According to r²SCAN on HSE06 geometries, a defect pair of a carbon vacancy and a silicon vacancy in 4H-SiC (4H polytype, charge -1, spin 1/2, on the quasi-cubic site of C and the quasi-cubic site of Si, about Cs symmetry, nucleus: C with 3 Si at 1.78 to 1.81 Å, 3.31 Å from the atom with the most spin, mean of 2 alike) (remark: in a test radical the isotropic part was over 25% off the all-electron value) has an A_iso(¹³C) of 30.2 MHz and a dipolar part of the ¹³C hyperfine interaction, (A∥ − A_iso)/2 of 9.41 MHz.